HSEsol gives Al$_2$RhTi (P4mm, tetragonal) a density of states within about 0.2 eV of the Fermi level of 0.520 states/eV per atom and a mean Fermi velocity of 3.784 10⁵ m/s. DFT-HSE06 predicts that KInO2 (P63/mmc) has an elastic constant C33 of 173.4 GPa, an elastic constant C44 of 36.70 GPa, a Poisson's ratio (Hill average) of 0.278, a longitudinal speed of sound in a polycrystal of 5.610 km/s, a transverse speed of sound in a polycrystal of 3.110 km/s and an elastic Debye temperature of 423.3 K. DFT-PBEsol gives ReAlSn (I4mm) (remark: doubtful: the gap is so narrow that the bands may be inverted) a hole mass (harmonic mean over directions) of 0.635 m_e. DFT-HSE06 predicts that CdZn3S3Te (Cm) (-1.5% uniaxial strain along [100]) (remark: without LO-TO splitting) has a highest zone-center phonon of 304 cm⁻¹. EV93 gives Sr2CdO3 (I4/mmm) an electron effective mass of 0.38 electron masses. MACE-MPA-0 (machine-learned potential) gives NNi$_3$Sn (Pm$\bar{3}$m, cubic) (+3% (111) biaxial strain) a volume of 12.2 Å³ per atom. PBEsol+D3 gives Ba2AuP (Fm-3m) (+1.5% biaxial strain in the (111) plane) a volume of 29.3 Å³ per atom. r2SCAN+SOC gives AgAlAu$_2$ (P6$_3$/mmc, hexagonal) a formation energy of -0.21 eV per atom. TASK predicts that FrRb3I4 (No. 65) has a theoretical smallest direct gap of 6.810 eV. HSEsol gives Sc2ZrCo3 (P4/mmm) a magnetic moment of 0.22 μB per atom. r2SCAN+D3(BJ) gives SSeTe2Ti2 (#6) a volume of 23.9 Å³ per atom. DFT-PBEsol predicts that Mg$_3$MoP$_4$ (Pmn2$_1$, orthorhombic) (-1% uniaxial deformation along [100]) (remark: without LO-TO splitting) has a highest zone-center phonon of 424 cm⁻¹. DFT-r2SCAN predicts that O$_6$Pd$_2$PtRe (Cmmm, orthorhombic) (remark: without LO-TO splitting) has a highest zone-center phonon of 622 cm⁻¹. DFT-PBEsol gives LaScSe$_2$ (P4/mmm, tetragonal) a resistivity times mean free path, ρλ (mean over directions) of 11.16 10⁻¹⁶ Ω m², a resistivity times mean free path, ρλ (in the basal plane) of 11.37 10⁻¹⁶ Ω m², a resistivity times mean free path, ρλ (along c) of 10.76 10⁻¹⁶ Ω m² and a Poisson's ratio (Hill average) of 0.330. QSGW predicts that BiCd$_2$O$_6$Y (R3, rhombohedral) has a theoretical band gap of 3.47 eV. DFT (LDA) predicts that KCuCl2 (R-3m) has a volume of 32.1 Å³ per atom.